Calculated properties

rhombohedral MgCrV2O6 in R3, #146
functional: r²SCAN
remark: the magnetic order is undecided
largest atomic moment: 2.35 μB
lead of parallel spins over the best other order: -0.7 meV per magnetic atom